r²SCANh run on trigonal Ge3Si3N8 (P3) finished: theoretical widest gap near the Fermi level = 4.778 eV, theoretical gap between filled and empty levels = 4.778 eV
r2SCAN meta-GGA run on BeHgZnS3 (Imm2), P substituting for S (next to 2 Be), 1 in 15 finished: net spin moment of the cell = 1 μB, largest spin moment on one atom = 0.224 μB
HSE12s run on rhombohedral Ti4Rh3 (R-3), neutral C interstitial, periodic cell with 28 atoms finished: density of states within about 0.4 eV of the Fermi level = 0.688 states/eV per atom
r2SCAN meta-GGA run on (100) tetragonal Mg2AuGaSe4 surface (I-42m), 8.9 Å slab finished: surface energy = 0.62 J/m²
DFT (PBEsol) run on tetragonal BaRhIrSn2 (P4/nmm), neutral Ir-on-Rh antisite, supercell size: 30 atoms, reference: pure elements finished: formation energy = 0.49 eV
mBEEF run on Ir2Ni, (001) film, ~12 Å slab cut parallel to the {110} planes of the cubic parent structure finished: work function = 4.80 eV
AM05 run on Mg4PtPdGe2, (11-20) film, about 9 Å thick, with cadmium in place of the outermost magnesium finished: work function = 4.24 eV
rVV10 run on (110) Heusler ZrCo2Al surface, 10.6 Å slab finished: largest spin moment on one atom = 0.075 μB